Simulation summary

hydroxylated (101) face of α-cristobalite SiO<sub>2</sub> with 4.9 OH nm⁻² present as single silanols, band of the bend of NH bonded to N and Ru (the lower in wavenumber of 2 such; one mode per cell) at the reacting site after the step O-Ru(EtCp)* + N2H4 → O-Ru(NHNH2)* + EtCpH (earlier: Ru(EtCp)(dmpd) binds at O-H and loses dmpd as Hdmpd; dmpd = 2,4-dimethylpentadienyl), in-plane cell area of 1.6 nm²; r2SCAN+rVV10 (remark: such values missed their lab check in r2SCAN+rVV10; the product may have lower forms); wave number (harmonic): 785 cm^-1; harmonic wavenumber with deuterium substituted for hydrogen: 598 cm^-1